At the RPBE level, Al [#225] (under uniaxial compression along [110], all other stress components relaxed) (remark: past the first instability in r2SCAN) shows a true stress in compression at 14% strain of 30.2 GPa, a true stress in compression at 16% strain of 39.2 GPa, a true stress in compression at 18% strain of 49.8 GPa, a true stress in compression at 20% strain of 62.2 GPa, a true stress in compression at 22% strain of 76.9 GPa and a true stress in compression at 24% strain of 92.8 GPa.